Q: What does PBEsol (partly with r²SCAN force constants) + T-matrix and Boltzmann transport give for the point defect H_O in monoclinic Ga2O3 (three-coordinate oxygen site bonded to two tetrahedral gallium atoms, defect charge +1, 1 × 10²⁰ defects per cm³, scattering by free carriers excluded, orientationally averaged) (remark: the same calculation in r2SCAN missed its lab check on dopants that give free carriers; the defect's scattering is probably a little low)?
A: The lattice thermal conductivity at 200 K is 24.5 W/(m K), the lattice thermal conductivity at 400 K is 11.3 W/(m K) and the lattice thermal conductivity at 600 K is 7.48 W/(m K).

Q: What does HSE06 (partly with r²SCAN force constants) + T-matrix and Boltzmann transport give for the point defect Ba_Mg in B1 MgO (neutral, defect concentration 1 × 10²⁰ cm⁻³) (remark: the same calculation in r2SCAN missed its lab check)?
A: The lattice thermal conductivity at 200 K is 46.5 W/(m K), the lattice thermal conductivity at 400 K is 27.2 W/(m K) and the lattice thermal conductivity at 600 K is 18.8 W/(m K).

Task: estimate the PBEsol (partly with r²SCAN force constants) + T-matrix and Boltzmann transport result for the point defect Ga_Al in sapphire (Al2O3) (off-centre Ga configuration, q = -2, n_def = 1 × 10^20 cm^-3, phonon–electron scattering omitted, directional avg.) (remark: the same calculation in r2SCAN missed its lab check on dopants that give free carriers; the defect's scattering is probably a little low; may not be converged in the phonon mesh).
Answer: lattice thermal conductivity at 200 K 39.4 W/(m K), lattice thermal conductivity at 400 K 19.0 W/(m K) and lattice thermal conductivity at 600 K 13.2 W/(m K)

Task: estimate the PBEsol (partly with r²SCAN force constants) + T-matrix and Boltzmann transport result for Be on C's site in 4H-SiC (P63mc) (4H polytype, quasi-cubic (k) C site, charge +4, Be relaxed off the site, like an interstitial beside a vacancy, no free-carrier scattering, 1e20 defects/cm³, averaged over directions) (remark: the same calculation in r2SCAN missed its lab check on dopants that give free carriers; the defect's scattering is probably a little low; from a small supercell, whose images affect the defect strongly).
Answer: lattice thermal conductivity at 200 K 310 W/(m K), lattice thermal conductivity at 400 K 127 W/(m K) and lattice thermal conductivity at 600 K 86.7 W/(m K)

Q: What does r²SCAN + T-matrix and Boltzmann transport give for the point defect Co_i in diamond (C) (defect charge -1, concentration 1e20 cm⁻³, carrier-phonon scattering not included) (remark: this method missed its lab check on dopants that give free carriers)?
A: The lattice thermal conductivity at 200 K is 639 W/(m K), the lattice thermal conductivity at 400 K is 344 W/(m K) and the lattice thermal conductivity at 600 K is 312 W/(m K).

Task: estimate the r²SCAN + T-matrix and Boltzmann transport result for the point defect Ti_B in zinc-blende BP (defect charge +1, Ti in a relaxed off-site position, scattering by free carriers excluded, 1e20 defects per cm³) (remark: this method missed its lab check on dopants that give free carriers).
Answer: lattice thermal conductivity at 200 K 240 W/(m K), lattice thermal conductivity at 400 K 113 W/(m K) and lattice thermal conductivity at 600 K 81.6 W/(m K)

Task: estimate the HSE06 (partly with r²SCAN force constants) + T-matrix and Boltzmann transport result for the point defect Ge_As in cubic BAs (F-43m) (defect charge -1, concentration 1e20 cm⁻³, carrier-phonon scattering not included) (remark: the same calculation in r2SCAN missed its lab check on dopants that give free carriers; the change in the bonds probably reaches beyond the atoms calculated).
Answer: lattice thermal conductivity at 200 K 1240 W/(m K), lattice thermal conductivity at 400 K 690 W/(m K) and lattice thermal conductivity at 600 K 416 W/(m K)

Q: What does r²SCAN + T-matrix and Boltzmann transport give for the point defect Ta_Si in Si-I (charge 0, 1 unpaired e⁻, defect conc. 1E20/cm³) (remark: this method missed its lab check; leaves out scattering by the defect's spin or reorientation; rough, as its electronic state depends on the k-points; sensitive to a small gap between the defect's levels)?
A: The lattice thermal conductivity at 200 K is 63.1 W/(m K), the lattice thermal conductivity at 400 K is 41.0 W/(m K) and the lattice thermal conductivity at 600 K is 31.1 W/(m K).

Q: What does PBEsol (partly with r²SCAN force constants) + T-matrix and Boltzmann transport give for the point defect Be_Ge in diamond-cubic Ge (defect charge -2, concentration 1e20 cm⁻³, carrier-phonon scattering not included) (remark: the same calculation in r2SCAN missed its lab check on dopants that give free carriers; from a small supercell, whose images affect the defect strongly; the host's gap nearly or wholly closes in this functional)?
A: The lattice thermal conductivity at 200 K is 58.6 W/(m K), the lattice thermal conductivity at 400 K is 30.1 W/(m K) and the lattice thermal conductivity at 600 K is 19.7 W/(m K).

Q: What does HSE06 (partly with r²SCAN force constants) + Boltzmann transport (3- and 4-phonon and isotope scattering) give for ZnInGaO4 (R3m) (ordered structure model, directionally averaged) (remark: not checked against measurements; the real, disordered material conducts heat much less well)?
A: The lattice thermal conductivity at 200 K is 44.9 W/(m K), the lattice thermal conductivity at 300 K is 25.4 W/(m K), the lattice thermal conductivity at 400 K is 17.7 W/(m K) and the lattice thermal conductivity at 600 K is 11.0 W/(m K).